DFT results

amorphous SiBCN containing 8 atomic percent hydrogen (modeled as Si₂₈B₂₄N₅₄C₈H₁₀), reaction Si-C + H2O → Si-OH + H-C of one molecule with one Si-C bond, transition state of attack on Si (linked to 2 N, 2 C) with C leaving (linked to 2 B, 2 Si, at 81°/104°/132° to the bond), for one representative linkage of 1.81 Å by r2SCAN+rVV10 (remark: the glass is a bond-switching model; other bonds change too; the attacked bond doesn't fully break) → imaginary normal-mode frequency with the remainder of the glass matrix immobilized 380 cm-1, Si–C distance (attacked atom to leaving atom) 1.90 Å, distance between the attacked Si and the O of the molecule 1.95 Å, O(molecule)–H(transferred) distance 1.39 Å, distance between the leaving-group carbon and the transferring hydrogen 1.19 Å
hydrogenated amorphous silicon carbonitride (SiCN:H) with 39% H (modelled as Si36N22C28H54), reaction Si-H + H2S → Si-SH + H2 of one molecule with one Si-H bond, at one 1.49 Å bond picked as typical, with the attacked Si bonded to H at 1.49, N at 1.74, N at 1.75 and C at 1.88 Å, and the leaving H to 1 Si, at the transition state by r2SCAN+rVV10 (remark: the glass is a bond-switching model) → imaginary normal-mode frequency with the remainder of the glass matrix immobilized 771 cm-1, Si–H distance (attacked atom to leaving atom) 1.93 Å, distance between the attacked Si and the S of the molecule 2.76 Å, S(molecule)–H(transferred) distance 1.93 Å, interatomic distance from the departing H to the transferring H 0.85 Å
Si₃₀C₁₀O₅₅H₃₀ model of organosilicate glass (SiCOH) with a methyl-to-silicon ratio of 1:3, reaction Si-CH3 + HCl → Si-Cl + CH4 of one molecule with one Si-CH3 bond, saddle-point configuration for a single 1.84 Å bond chosen for a low saddle-point energy, nearest neighbours 3 O and 1 C for the attacked Si, 3 H and 1 Si for the leaving C, angles to the bond at the latter 111°, 111° and 111° by r2SCAN+rVV10 (remark: the glass is a bond-switching model) → imaginary normal-mode frequency with the remainder of the glass matrix immobilized 256 cm-1, Si–C distance (attacked atom to leaving atom) 2.24 Å, distance between the attacked Si and the Cl of the molecule 2.72 Å, Cl(molecule)–H(transferred) distance 1.89 Å, distance between the leaving-group carbon and the transferring hydrogen 1.20 Å
P2O5-SiO2 glass with an atomic ratio Si:P of 8:1 (model composition Si₃₂P₄O₇₄), reaction Si-O + H2O → Si-OH + H-O of one molecule with one Si-O bond, transition state for one 1.63 Å Si–O bond chosen for a low TS energy, attacked Si bonded to 4 O, leaving O bonded to 2 Si with a bond angle of 126° by r2SCAN+rVV10 (remark: the glass is a bond-switching model) → imaginary normal-mode frequency with the remainder of the glass matrix immobilized 822 cm-1, Si–O distance (attacked atom to leaving atom) 1.97 Å, distance between the attacked Si and the O of the molecule 1.74 Å, O(molecule)–H(transferred) distance 1.17 Å, distance between the leaving-group oxygen and the transferring hydrogen 1.24 Å